compound & system & functional & remark & saddle-point energy relative to the neutral dangling bond and HF at infinite separation [eV] \\
\hline
Si DB backed by three C atoms near the 4H-SiC(1$\bar{1}$00)/SiO$_{2}$ interface & 0.2 Å into the 4H-SiC from interface 1, total charge 0, reaction: Si• + HF → Si-F + H & HSE06 & one path at one site in one model; the released atom ends up bonded, not free; a higher saddle may be missing; not checked against measurements & 0.60 \\
Ga dangling bond with two As and one O back-bond near the Al$_{2}$O$_{3}$/Ga-terminated GaAs(001) interface & 0.8 Å into the GaAs from interface 1, the upper cation-terminated (001) face of GaAs against Al2O3, total charge 0, reaction: among the atoms of Ga• + HF, a step that breaks As-Ga, Al-O and F-H and forms Al-F & r2SCAN+rVV10 & one path at one site in one model; a more direct path may be much lower; not checked against measurements & -0.30 \\